First-principles data

Q: What does HSE06 give for the lithium–oxygen complex (Li_Ga–O_N) in wurtzite gallium nitride in P6₃mc (lowest-energy configuration for each charge state) (remark: not checked against measurements)?
A: The change in formation energy at a hydrostatic volume change of -1.5% (charge -1, Fermi level at the valence band top) is 2 meV, the change in formation energy at a hydrostatic volume change of +1.5% (charge -1, Fermi level at the valence band top) is -12 meV, the change in formation energy at -2% biaxial strain in the (001) plane (charge -1, Fermi level at the valence band top) is -64 meV, the change in formation energy at +2% biaxial strain in the (001) plane (charge -1, Fermi level at the valence band top) is -166 meV, the change in formation energy at -1% strain under uniaxial stress along [100] in the most favourable orientation (charge -1, Fermi level at the valence band top) is -49 meV and the change in formation energy at +1% strain under uniaxial stress along [100] in the most favourable orientation (charge -1, Fermi level at the valence band top) is -40 meV.

Task: estimate the HSE06 result for the aluminum–hydrogen complex (Al_C–Hᵢ) in cubic C (carbon) in Fd3̄m (lowest-energy configuration for each charge state) (remark: the pair may not be bound).
Answer: change in formation energy at a hydrostatic volume change of -1.5% (charge -1, Fermi level at the valence band top) 665 meV, change in formation energy at a hydrostatic volume change of +1.5% (charge -1, Fermi level at the valence band top) -652 meV, change in formation energy at -2% biaxial strain in the (001) plane in the most favourable orientation (charge -1, Fermi level at the valence band top) 1203 meV, change in formation energy at +2% biaxial strain in the (001) plane in the most favourable orientation (charge -1, Fermi level at the valence band top) -1892 meV, change in formation energy at -1% strain under uniaxial stress along [110] in the most favourable orientation (charge -1, Fermi level at the valence band top) 235 meV and change in formation energy at +1% strain under uniaxial stress along [110] in the most favourable orientation (charge -1, Fermi level at the valence band top) -585 meV

Task: estimate the HSE06 result for a palladium substitutional on aluminum (Pd_Al) in alpha-aluminum oxide (lowest-energy configuration for each charge state) (remark: the supercell may bias an open shell's anisotropy; not checked against measurements).
Answer: change in formation energy at a hydrostatic volume change of -1.5% (charge 0) 179 meV, change in formation energy at a hydrostatic volume change of +1.5% (charge 0) -172 meV, change in formation energy at -2% biaxial strain in the (001) plane (charge 0) 373 meV, change in formation energy at +2% biaxial strain in the (001) plane (charge 0) -375 meV, change in formation energy at -1% strain under uniaxial stress along [100] in the most favourable orientation (charge 0) 38 meV and change in formation energy at +1% strain under uniaxial stress along [100] in the most favourable orientation (charge 0) -96 meV

Task: estimate the PBEsol result for a gallium substitutional on molybdenum (Ga_Mo) in α-molybdenum disilicide (remark: not checked against measurements).
Answer: change in formation energy at a hydrostatic volume change of -1.5% 102 meV, change in formation energy at a hydrostatic volume change of +1.5% -108 meV, change in formation energy at -2% biaxial strain in the (001) plane 320 meV, change in formation energy at +2% biaxial strain in the (001) plane -497 meV, change in formation energy at -1% strain under uniaxial stress along [100] 60 meV and change in formation energy at +1% strain under uniaxial stress along [100] -89 meV